DFT results

With r2SCAN with HSE06 band edges, we obtain for an aluminum-on-gallium antisite (Al_Ga) in gallium aluminum nitride (Ga2AlN3) [Imm2, no. 44] (under the most favorable growth conditions for the defect) an E_f(q = 0, EF = E_VBM) of -0.04 eV.

With r2SCAN+rVV10, we obtain for Ta2PtSe4S2 [C2/m, no. 12] a layer exfoliation energy of 21.7 meV/Å^2, an E_exfoliation of 75 meV atom⁻¹, a Fermi-level DOS of the isolated layer of 0.16 per eV per atom, a valence–conduction band overlap in the monolayer of 0.54 eV and a single-layer work function Φ of 5.18 eV.

With PBE0, we obtain for a zirconium vacancy adjacent to fluorine replacing oxygen (V_Zr–F_O) in baddeleyite (ZrO2) (remark: the host may rearrange around F_O–v_Zr(0); F_O–v_Zr can rearrange into a lower defect; the host may rearrange around v_Zr(-1); v_Zr can rearrange into a lower defect) an Eb for (F_O–V_Zr)⁰ from F_O⁺¹ + V_Zr⁻¹ (positive = bound) of 0.94 eV.

Calculations on a self-trapped hole in alpha-ZnP2O6 [C2/c] with DFT-r2SCAN yield an EST of 0.80 eV, a height of the level above the top of the valence band of 2.39 eV, a lattice distortion energy of 1.59 eV and a barrier height for site-to-site hopping of 0.28 eV.

When GaAs (F-43m) is measured, the defect level below the conduction band is 0.005 eV (for Se, shallow donor, activation energy). Calculations on selenium replacing arsenic (Se_As) in cubic GaAs with DFT-HSE06 (remark: further charges may be stable) yield an Ec − ε(+1/0) of 0.00 eV.

With DFT-r2SCAN, we obtain for the (11-20) surface of La2In [P-6m2] (ending in La2In over La2In) a work function of 3.23 eV.

Calculations on a nitrogen vacancy adjacent to aluminum replacing silicon (V_N–Al_Si) in beta-Si3N4 with PBE0 yield an ε(+2/0) − Ev of 1.34 eV, an ε(0/-1) − Ev of 3.96 eV and an ε(-1/-2) − Ev of 4.31 eV.

With DFT-r2SCAN, we obtain for the (010) surface of La3Ag4Si2 [C2/m] (ending in La3Ag4Si2 over La3Ag4Si2) an outward relaxation of surface Si atoms relative to the slab center of 0.02 angstrom.

Calculations on titanium replacing aluminum (Ti_Al) in 4H-AlN (on the 2a site, fractional coordinates 0, 0, 0) with DD-RSH-CAM yield an ε(+1/0) − Ev of 4.01 eV, an Ec − ε(+1/0) of 2.31 eV, an ε(0/-1) − Ev of 6.00 eV and an Ec − ε(0/-1) of 0.33 eV.

Calculations on tungsten replacing niobium (W_Nb) in Ca3Al3NbSi2O14 [P321, no. 150] with r2SCAN with HSE06 band edges yield a number of singly occupied orbitals in the +1 charge state of 0.00, a number of singly occupied orbitals in the 0 charge state of 1 and a number of singly occupied orbitals in the -1 charge state of 2.

With DFT-r2SCAN, we obtain for the (10-11) surface of zirconium ruthenium antimonide (Zr3Ru4Sb) [R-3m, no. 166] (Ru-terminated, with Zr, Ru, Zr, Ru and Zr beneath) a work function of 3.56 eV.

With DFT-r2SCAN, we obtain for the (001) surface of Ca-Ni-Al compound CaNiAl6 [P4/mmm, no. 123] (terminated by a half layer of Ca, with Al beneath) an outward relaxation of surface Ca atoms relative to the slab center of -0.39 angstrom.

Calculations on a selenium vacancy (V_Se) in ordered CdSe0.75S0.25 [Pmn2_1, no. 31] (on the 2a site, fractional coordinates 0, 0.16, 0.62) with r2SCAN+rVV10 with HSE06 band edges (remark: further charges may be stable) yield an ε(+2/0) − Ev of 0.95 eV and an Ec − ε(+2/0) of 0.77 eV.

Calculations on hydrogen at an interstitial site (H_i) in Cu3P4S3Br3 [Pnma, no. 62] with r2SCAN with HSE06 band edges yield a 0–0 transition energy for hole capture starting from charge state -1 of 1.62 eV, a lattice relaxation energy for hole capture by the -1 charge state of 0.30 eV, a mean phonon energy ħω for hole capture at q = -1 of 40 meV, a lower bound on the Huang–Rhys factor S for hole capture in charge state -1 of 7.3, a classical hole capture barrier from the configuration coordinate diagram (initial charge -1) of 1.49 eV and a photoluminescence peak energy for radiative recombination of a valence-band hole with the defect in charge state -1 of 1.33 eV.

With r2SCAN with HSE06 band edges, we obtain for a platinum-on-titanium antisite (Pt_Ti) in barium platinum titanium oxide (Ba4PtTi2O10) [Cmce, no. 64] (under the most favorable growth conditions for the defect) a formation energy with the Fermi level at midgap of 0.00 eV.

Calculations on the (010) surface of Ca7NbSi2N9 [P21/m] (ending in half a plane of Ca over Ca, half a plane of Ca and 2 N) with DFT-r2SCAN (remark: The ionisation energy lies outside the usual range, so it may be wrong) yield a specific surface energy of 1.70 J/m^2.

With r2SCAN with HSE06 band edges, we obtain for a lanthanum vacancy (V_La) in lanthanum tantalum oxide (LaTa3O9) [C2/m, no. 12] a number of singly occupied orbitals in the +1 charge state of 0.00, a number of singly occupied orbitals in the -1 charge state of 0.00, a number of singly occupied orbitals in the -2 charge state of 1 and a number of singly occupied orbitals in the -3 charge state of 0.00.

Calculations on the (100) surface of rubidium manganese chloride (RbMnCl3) [Pm-3m, no. 221] (terminated by a half layer of RbCl, with MnCl2 beneath) with r2SCAN+U yield a calculated forbidden gap width at the crystal surface of 4.06 eV.

With DFT-r2SCAN, we obtain for the (102) surface of Au-Ag-Al compound Au2AgAl [P4/mmm, no. 123] (Au-terminated, with AgAl beneath) an outward relaxation of surface Au atoms relative to the slab center of 0.01 angstrom.

With DFT-r2SCAN, we obtain for the (112) surface of La3MoN5 [I4/mcm] (ending in half a plane of La4N2 over 2 N, from the bulk band edges) an electron affinity χ of 1.19 eV.

Calculations on the (110) surface of calcium niobium oxide (CaNb2O4) [Pbcm, no. 57] (terminated by 2 Nb, with 4 O and Ca beneath) with DFT-r2SCAN yield a depth of empty surface states below the conduction band minimum of 1.34 eV and a scalar surface stress ½ Tr f (positive if tensile) of 1.8 N/m.

Calculations on indium replacing tin adjacent to gallium replacing tin (In_Sn–Ga_Sn) in rutile SnO2 [P4_2/mnm, no. 136] with DFT-HSE06 yield an Eb for Fermi energy at mid-gap (positive = bound) of -0.35 eV and an Eb for Fermi energy at the conduction band edge (positive = bound) of -0.35 eV.

Experimentally, MnCr2S4 (Fd-3m) has a saturation moment per atom of 0.181 μB (spinel, 4.2 K, at 10 kOe). With DFT-r2SCAN, we obtain for spinel MnCr2S4 [Fd-3m] a magnetic moment per atom of 0.86 μB/atom.

Calculations on F on O's site next to a vacancy of O in bixbyite In2O3 [Ia-3] with DFT-HSE06 yield an ε(+3/+2) − Ev of 2.16 eV, an Ec − ε(+3/+2) of 0.44 eV, an ε(+2/+1) − Ev of 2.26 eV and an Ec − ε(+2/+1) of 0.34 eV.